Cu [No. 225], (111) cleavage with Ru replacing Cu atoms at the fracture plane, Ru in the uncleaved crystal, Ru areal density 6.03 nm⁻², i.e. 1 per 3 primitive 2D cells, uncharged cell, interlayer spacing 2.06 Å at the cut / r²SCAN / net Bader charge of ruthenium: -0.22 e / d_min(Ru-Cu): 2.527 Å / Ru site moment, m(Ru): 0.81 μB / length increase ΔL perpendicular to the sheet: 0.11 Å
added Ru atom in a-As2Se3, in the 0 charge state, mean over the most stable site of each cell / r²SCAN (remark: a learned potential made the glass; the guest binds to a flaw of the glass in some cells) / Q_B(Ru): 0.33 e / total spin moment of the cell: 1 μB